Formula & Space group & System & Theory & Remark & Result \\
\hline
monoclinic zirconium(IV) oxide & P2$_1$/c, #14 & fluorine–niobium defect pair (F$_{\mathrm{i}}$–Nb$_{\mathrm{Zr}}$), charge -1, spin 1/2, about C1 symmetry, nucleus: Nb with 7 O at 1.97 to 2.39 Å, part of the defect and with the most spin & PBEsol on HSE06 geometries & - & Voronoi atomic spin population ρ 0.663 electrons \\
gas-phase dissociative ionization e⁻ + LaCl2(NHtBu) → LaCl2⁺ + NHtBu + 2 e⁻ & - & - & ωB97M-V//ωB97X-D3(BJ) & not checked against measurements & 0 K thermochemical threshold energy 9.95 eV \\
unmodified palladium (111) & - & ordered monolayer of the amine C12H27N (R-NH2 → RNH2*, R = dodecyl), molecular coverage 3.81 nm⁻², 1 per periodic cell & optB88-vdW on rev-vdW-DF2 geometries & not checked against measurements; r2SCAN+rVV10's magnetism here may be an artefact; noisy by about 0.05 eV & work function of the unfunctionalized surface 5.59 eV \\
zinc-blende gallium monoarsenide & - & vacancy–silicon defect pair (V$_{\mathrm{Ga}}$–Si$_{\mathrm{Ga}}$), charge 0, spin 1, about C1 symmetry, nucleus: As with 3 Ga at 2.43 to 2.46 Å, 3.66 Å from the atom with the most spin & PBEsol on HSE06 geometries & the ground state is unsure; rough, as it's sensitive to the k-mesh; the isotropic part lacks core polarization; in a test radical the isotropic part was over 25% off the all-electron value & ⁷⁵As isotropic hyperfine coupling constant a$_{iso}$ 54.8 MHz; axial hyperfine interaction parameter b for ⁷⁵As (where A∥ = a + 2b) 6.08 MHz \\
lutetium monosilicide & Cmcm, #63 & vacancy–carbon defect pair (V$_{\mathrm{Lu}}$–C$_{\mathrm{i}}$), in a hole beside the vacant site & RPBE & not checked against measurements; probably only metastable against splitting into two defects & formation energy above that of the most favorable C site, at the Lu-rich extreme where the formation energy of a native defect falls to zero 4.89 eV; formation energy above that of the most favorable C site, at the Si-rich extreme where the formation energy of a native defect falls to zero 1.03 eV; ΔE$_f$ relative to the most stable C site (midpoint chemical potentials) 2.57 eV \\
alpha-Al2O3 & R-3c & Ge on Al's site, net spin 0 μB at charge +1 and 1 μB at charge 0 & r2SCAN meta-GGA & one charge is never the lowest (negative U) & configuration coordinate displacement ΔQ for the +1/0 transition 1.90 amu^½ Å; largest atomic displacement between the +1 and 0 charge states 0.18 Å \\
unmodified molybdenum (110) & - & ordered monolayer of the alcohol C10H5F17O (R-OH → RO* + ½ H2, R = 1H,1H,2H,2H-perfluorodecyl), molecular coverage 2.86 nm⁻², 1 per periodic cell & BEEF-vdW on rev-vdW-DF2 geometries & not checked against measurements & grafting energy per molecule from the vapour onto the ungrafted surface (favourable when negative) -2.29 eV; work function of the unfunctionalized surface 4.79 eV \\
a-SnO$_2$ & - & one N2 molecule, at one cell's bottleneck, in a ring of 5 Sn and 5 O atoms, centred 1.64 Å from the nearest atom of the undisturbed glass, closest contact N to O 2.26 Å & rev-vdW-DF2 on r²SCAN+rVV10 geometries & not checked against measurements; a learned potential made the glass; bonds of the glass change; for the intact gas, which may also react with the glass & bottleneck energy of the easiest permeation path through the glass, relative to the permeant in vacuum 4.18 eV; diffusion barrier (highest point on the lowest-barrier path through the glass, relative to the lowest-energy site) 4.07 eV \\
a free-standing (010) film of 4 cation layers cut from antipolar orthorhombic (Pbca) HfO2 & - & indexed on a 10.0 × 5.2 × 5.0 Å cell, bare & r²SCAN+rVV10 & not checked against measurements; it may have no barrier to the lower form; only metastable & relative energy (vs. this slab's lowest-energy structure found) 77 meV per cation \\
AlH(CH$_3$)$_2$* + NiCl$_2$* -> AlH(CH$_3$)$_2$Cl* + NiCl* on Al-terminated Ni$_2$Al$_3$ (10$\bar{1}$1) & - & - & rev-vdW-DF2 & this method missed its lab check & activation barrier with respect to the separately adsorbed reactants 0.33 eV \\
non-crystalline In–Ga–Zn oxide with [In]:[Ga]:[Zn] = 3:2:1 & - & 19 non-hydroxyl O atoms (those within 4 Å of the defect) at an O vacancy holding two H (charge +2; as one H on metal and a hydroxyl; the missing O was bonded to 2 In and 1 Ga; nearest metals In at 2.0 Å, In at 2.1 Å, Ga at 2.8 Å, Ga at 3.0 Å and Ga at 3.4 Å) & r2SCAN meta-GGA & not checked against measurements; a learned potential made the glass; without the cell's charged background, about 0.2 eV higher per unit of positive charge & mean initial-state O 1s core-level shift (CLS) in binding energy vs. the same atoms without the defect 0.04 eV \\
near-interface Ga dangling bond with three As back-bonds at HfO$_2$/GaAs(110) & - & 1.0 Å into the GaAs from interface 2, the lower (110) face of GaAs against HfO2, total charge 0, reaction: Ga• + HCl → Ga-Cl + H & r²SCAN+rVV10 & one path at one site in one model; the released atom ends up bonded, not free; not checked against measurements & E$_{TS}$ − E$_{IS}$ 0.17 eV; reverse reaction barrier 1.24 eV; ΔE$_{rxn}$ -1.06 eV \\
gold & Fm$\bar{3}$m, #225 & La on Au's site at the intrinsic stacking fault on (111), relative to the bulk site & RPBE on rescaled r²SCAN geometries (VASP) & not checked against measurements & E$_{seg}$ (hexagonal stacking, 1.2 Å from the fault midplane) -0.105 eV; site energy at 3.6 Å from the fault center (cubic stacking) -0.047 eV \\
hydroxylated wurtzite ZnO(0001) with a bridging OH density of 5.6 × 10¹⁴ cm⁻² & - & In atom (in C10H14InO4; bonded to 4 O, and to 2 O of the surface) of the adsorbed product of the step O-H* + In(acac)3 → O-In(acac)2* + Hacac, θ = 0.92 nm⁻² & HSE06 ΔSCF on r²SCAN+rVV10 geometries & not checked against measurements; the slab has an unscreened polarization field; the product may have lower forms & core-level In 3d5/2 binding-energy shift (relative to In bonded to 6 O in gaseous In(acac)3) -1.99 eV \\
the reaction Ru(EtCp)(dmpd)* + O* → Ru(CH3C(CH)CHC(CH2)CH3)(EtCp)* + OH* on Ru(10-15) precovered with 5.9 O per nm² & - & 1.69 nm² cell, dmpd: 2,4-dimethylpentadienyl & harmonic transition-state theory on rev-vdW-DF2 & this method missed its lab check on clean surfaces' barriers; the layer rearranges into a higher form than its reference, and a lower one may exist; the barrier may be far too high, as the path may not begin at the reactant's lowest pose; the search may have missed a lower arrangement of the layer; may be too fast, as any rise to the separated fragments isn't counted & log10 of the forward rate coefficient in s⁻¹ per surface site at 200 °C, for unit coverages of the reactants -7.3; log10 of the forward rate coefficient in s⁻¹ per surface site at 300 °C, for unit coverages of the reactants -3.7; log10 of the forward rate coefficient in s⁻¹ per surface site at 400 °C, for unit coverages of the reactants -1.3 \\
unsupported (101) nanosheet comprising 6 cationic layers of t-ZrO$_2$ (P42/nmc) & - & indexed on a 3.6 × 3.6 × 5.2 Å cell, with 2 H2O taken up on each face, doped with 1 Si for Zr per 45 Å² cell, dopants in the second cation layer & r²SCAN+rVV10 & not checked against measurements & average effective coordination number (ECN) of silicon atoms 4.0; mean silicon bond length ⟨d⟩ 1.678 Å; mean net atomic charge of Si from Bader analysis 3.20 e; average change in bond vectors far from the dopants 0.04 Å \\